formula  symmetry  functional  result
ordered ZrTe0.5S1.5  C2/m  r2SCAN+rVV10  electron mass within layers 0.61 m_e; electron density of states mass 2.2 m_e; effective density of conduction states at 300 K 8.3e+19 per cm³; distance to the next conduction band 0.06 eV; hole mass 0.25 m_e; hole mass within layers 0.17 m_e
Cd2TiO4  Fd-3m  DFT-r2SCAN  formation energy -2.13 eV/atom